According to LDA, a parallel bilayer of H-MoTe2 midway between AbA BcB and AbA CaC stacking (stacking listed bottom to top, anions in uppercase, symmetric dual-gate doping, electronic temperature 300 K, fixed atomic positions) (remark: not checked against measurements) has an electronic free energy F$_{el}$ referenced to AbA BcB stacking at a sheet hole density of 3×10¹³ cm⁻² of 28.67 meV per unit cell, an electronic free energy F$_{el}$ referenced to AbA BcB stacking at a sheet hole density of 1×10¹³ cm⁻² of 27.29 meV per unit cell, an electronic free energy F$_{el}$ referenced to AbA BcB stacking at a sheet hole density of 0.3×10¹³ cm⁻² of 26.68 meV per unit cell, an electronic free energy relative to AbA BcB stacking with no carriers of 26.40 meV per unit cell, a ΔF$_{el}$ relative to AbA BcB stacking (n$_e$ = 0.3×10¹³ cm⁻²) of 26.40 meV per unit cell and a ΔF$_{el}$ relative to AbA BcB stacking (n$_e$ = 1×10¹³ cm⁻²) of 26.39 meV per unit cell.

At the r2SCAN+rVV10 level, R-stacked bilayer MoS$_2$ halfway between the AbA BcB and AbA CaC stackings (stacking listed bottom to top, anions in uppercase, symmetric dual-gate doping, electronic temperature 300 K, fixed atomic positions) (remark: not checked against measurements) shows an electronic free energy F$_{el}$ referenced to AbA BcB stacking at a sheet hole density of 3×10¹³ cm⁻² of 15.45 meV per unit cell, an electronic free energy F$_{el}$ referenced to AbA BcB stacking at a sheet hole density of 1×10¹³ cm⁻² of 14.89 meV per unit cell, an electronic free energy F$_{el}$ referenced to AbA BcB stacking at a sheet hole density of 0.3×10¹³ cm⁻² of 14.63 meV per unit cell, an electronic free energy relative to AbA BcB stacking with no carriers of 14.52 meV per unit cell, a ΔF$_{el}$ relative to AbA BcB stacking (n$_e$ = 0.3×10¹³ cm⁻²) of 14.53 meV per unit cell and a ΔF$_{el}$ relative to AbA BcB stacking (n$_e$ = 1×10¹³ cm⁻²) of 14.54 meV per unit cell.

At the rev-vdW-DF2 with spin-orbit coupling level, a bilayer of MoSSe (S-Mo-Se from the bottom) on MoSSe (Se-Mo-S from the bottom) midway between AbA BcB and AbA CaC stacking (sites lettered from the bottom, anions in capitals, doped by two symmetric gates, carriers at 300 K, atoms held fixed) (remark: not checked against measurements) shows an electronic free energy F$_{el}$ referenced to AbA BcB stacking at a sheet hole density of 3×10¹³ cm⁻² of 19.09 meV per unit cell, an electronic free energy F$_{el}$ referenced to AbA BcB stacking at a sheet hole density of 1×10¹³ cm⁻² of 18.27 meV per unit cell, an electronic free energy F$_{el}$ referenced to AbA BcB stacking at a sheet hole density of 0.3×10¹³ cm⁻² of 17.91 meV per unit cell, an electronic free energy relative to AbA BcB stacking with no carriers of 17.74 meV per unit cell, a ΔF$_{el}$ relative to AbA BcB stacking (n$_e$ = 0.3×10¹³ cm⁻²) of 17.76 meV per unit cell and a ΔF$_{el}$ relative to AbA BcB stacking (n$_e$ = 1×10¹³ cm⁻²) of 17.79 meV per unit cell.